Formula & Case & Functional & Work function Φ [eV] \\
\hline
L12 VPd3 (110) & terminated by half a plane of VPd, with 2 Pd beneath & r2SCAN & 4.5 \\